Simulation summary

At the LDA level, YScTa2Ir4Sb2P2 (space group Pm) (remark: doubtful: it includes the strain energy of another functional's geometry) shows an alloy formation enthalpy from the Pm parent compounds YScTa2Ir4Sb4 and YScTa2Ir4P4 of 38.82 meV/atom.
At the PBEsol level, indium gallium aluminum arsenide (In2Ga2AlAs5) (space group I-4m2) shows an elastic stiffness c33 of 94.91 GPa, an elastic stiffness c44 of 43.96 GPa, an isotropic Poisson ratio (VRH) of 0.272, a Vickers hardness predicted by an empirical model of 5.183 GPa, a vL (polycrystal) of 4.604 km s⁻¹ and a polycrystalline transverse sound velocity of 2.578 km s⁻¹.
According to LDA (VWN), a (100)-oriented surface of yttrium scandium silicide (YScSi) (space group I4/mmm) (slab thickness = 8.3 Å) (remark: doubtful: it includes the strain energy of another functional's geometry) has a surface energy of 1.51 J/m2.
According to HSE06, the (010) monoclinic iron(III) arsenate surface (slab thickness = 12.2 Å) (remark: not the ground state) has an ionization energy of 8.50 eV.
According to OFR2, RuWPt4Al8 intermetallic (space group C2/m) has a density of electronic states g(E) within roughly 0.4 eV on either side of the Fermi level of 0.476 states/eV per atom and an alloy formation enthalpy from the R-3m parent compounds RuPt2Al4 and WPt2Al4 of 7.019 meV/atom.
According to rVV10, Re substituting for Ta (14-fold site) in Ta2Se (space group P4/nmm) (1 in 16) has a density of electronic states g(E) within roughly 0.4 eV on either side of the Fermi level of 0.649 states/eV per atom.
At the PBEsol level, the (010) surface of Pd2Se3 (space group Pbcn) (9.8 Å film) shows a work function Φ of 5.38 eV.
According to PBEsol, Ta5Ru6Ni intermetallic (space group Immm) has a cell volume per atom of 15.0 Å^3/atom.
At the WC level, a neutral Au-on-Zn antisite in Zr3RhNiAuZn3 (space group P3) (27-atom cell, from the pure elements) (remark: doubtful: it includes the strain energy of another functional's geometry) shows a defect formation enthalpy ΔHf of -0.13 eV.
At the r2SCAN+D3(BJ) level, Au substituting for Mg in MgZn5SeTe5 (space group P3m1) (1 in 4) (remark: doubtful) shows a total spin magnetic moment of the cell of 0.333 Bohr magnetons and a maximum site-projected spin moment of 0.066 Bohr magnetons.
According to PBEsol, Au2InSn intermetallic (space group R3m) has a cell volume per atom of 22.4 Å^3/atom.
According to r2SCAN+rVV10, Co2Pt5Ni5 intermetallic (space group C2/m) has a density of electronic states g(E) within roughly 0.4 eV on either side of the Fermi level of 0.949 states/eV per atom, a spin polarization near EF of -62.72 % and a maximum site-projected spin moment of 2.156 Bohr magnetons.
According to LDA, a Cl atom occupying a Se lattice site (site 3 of 3) in a sheet of ordered InSe0.75S0.25 (1 in every 12 substituted) (remark: doubtful: it includes the strain energy of another functional's geometry) has a substitution energy E_sub of 0.15 eV.
At the BLYP level, the (001) surface of Ir8Rh2Co (space group C2/m) (5.8 Å film) shows a theoretical bandgap of 0.00 eV.
At the r2SCAN level, neutral antisite Ni on the Cu sublattice in NiCu2In intermetallic (space group P4/mmm) (cell size N_atoms = 32) shows a mean radial shift ⟨Δr⟩ of the defect's first neighbours (negative if inward) of -0.014 Å and a largest host-atom relaxation distance of 0.039 Å.
At the PBEsol level, RuFe2Al3 intermetallic (space group P4/mmm) shows a bulk elastic modulus of 191 GPa.
At the PBEsol level, V2WSi2 (space group P4/mbm) shows a cell volume per atom of 13.2 Å^3/atom.
At the vdW-DF3-opt1 level, In2PbF4 (space group I4/mmm) shows a cell volume per atom of 18.7 Å^3/atom.
According to TM, a Bi atom occupying a Te lattice site in a sheet of WSTe (1 in every 12 substituted) (remark: doubtful) has an ionization energy of 4.78 eV.
According to r2SCAN, a neutral Rh monovacancy (6-fold site) in La3Rh7Au2 intermetallic (space group C2/m) (36-atom host supercell, chemical potentials taken from the elemental phases) has a defect formation enthalpy ΔHf of 2.22 eV.
At the PET-OMAD-S (machine-learned potential) level, Ti4Ta2MoWAl16 (space group Pm) shows a ΔHf of -0.30 eV per atom.
At the MACE-MPA-0 (machine-learned potential) level, Hf2ZrS3Se3 (space group Cm) (remark: doubtful: it includes the strain energy of another functional's geometry) shows an alloy formation enthalpy from the Cm parent compounds HfSSe and ZrSSe of -0.739 meV/atom.
At the BEEF-vdW level, Co4Pt4Ni5Rh intermetallic (space group Pm) (remark: doubtful: it includes the strain energy of another functional's geometry) shows an alloy formation enthalpy from the R3m parent compounds Co2Pt2Ni3 and Co2Pt2Rh3 of -0.587 meV/atom.
At the optB88-vdW level, Mo6PtAl intermetallic (space group P-4m2) shows a density of electronic states g(E) within roughly 0.4 eV on either side of the Fermi level of 0.767 states/eV per atom.
According to LDA, NbSn4S8Se2 (space group P-3m1) has a density of electronic states g(E) within roughly 0.4 eV on either side of the Fermi level of 0.191 states/eV per atom.
According to HSE06, a (110)-oriented surface of Fe2PtPd intermetallic (space group P4/mmm) (slab thickness = 3.8 Å) (remark: doubtful: it includes the strain energy of another functional's geometry) has a surface energy of 1.81 J/m2.
At the r2SCAN level, BaAg3In (space group I4mm) shows a cell volume per atom of 26.2 Å^3/atom.
According to mBEEF, an ultrathin sheet of ZrSeTe (space group P63mc) (5-layer-thick film) has a CBM depth below vacuum of 5.11 eV.
At the r2SCAN level, cadmium tin chloride (CdSnCl6) (space group R-3) shows a ΔHf of -1.16 eV per atom.
At the PBEsol level, a (110)-oriented surface of iridium nickel germanide (IrNiGe2) (space group Pmc21) (slab thickness = 9.1 Å) shows a surface energy of 1.57 J/m2.
At the rVV10 level, a Sb atom occupying a S lattice site (site 2 of 2) in Hf2TaS4Se2 (space group P-3m1) (1 in every 16 substituted) shows a substitution energy E_sub of 3.14 eV.
At the LDA level, BaSrCoVO6 (space group F-43m) (remark: doubtful: it includes the strain energy of another functional's geometry) shows an alloy formation enthalpy from the Fm-3m parent compounds Sr2CoVO6 and Ba2CoVO6 of -3.852 meV/atom.